Simulation summary

gaseous NiMe2(tmeda), name: dimethyl(tetramethylethylenediamine)nickel by B2GP-PLYP-D3(BJ)//ωB97X-D3(BJ) → electronic energy of the triplet relative to the singlet 0.81 eV
gaseous VCl3(NiPr2)⁺, singlet, cation of: trichloro(diisopropylamido)vanadium by ωB97M-V//ωB97X-D3(BJ) (remark: the ion is at best metastable) → electronic energy of the triplet relative to the singlet 0.42 eV